Simulation summary

When ScNb4Fe5 (P4/mmm) (under uniaxial strain of +2.4% in the [100] direction) is calculated with PBEsol+DMFT, the maximum dynamically screened moment of a d shell in the paramagnetic state is 0.975 μ_B, the max. instantaneous d moment is 1.914 μ_B and the quasiparticle mass renormalization is 2.082.

When RbCrS2O8 (P-3) ([0001]–[1-100] shear strain: +1.2%) is calculated with PBEsol+DMFT, the maximum dynamically screened moment of a d shell in the paramagnetic state is 2.939 μ_B and the max. instantaneous d moment is 3.072 μ_B.